| compound | symmetry | system | method | remark | energy of substitution [eV] |
|---|---|---|---|---|---|
| RbAu3Se2 | P-3m1 | Sb substituting for Se, 1 in 12 | DFT-PBE | doubtful | 1.51 |
| BiSbTe2 | P3m1 | Se substituting for Sb (site 1 of 3), 1 in 9 | PET-OMAD-S+D3(BJ) (machine-learned potential) | - | -0.33 |